{"formula": "Ru substituting for Al at the coincidence interface of Al-terminated θ-CuAl2(001) with two sheets of graphene", "case": "one solute atom per 1.08 nm², matched at 3:20 surface cells, rotated by 15°, graphene strained by 3.5% and -0.4%", "xc": "r²SCAN+rVV10", "remark": "not checked against measurements; an idealized interface, with no sites tried inside the graphene", "minimum segregation energy over all sites, relative to a substitutional site in bulk CuAl2 (negative if bound) [eV]": -0.17}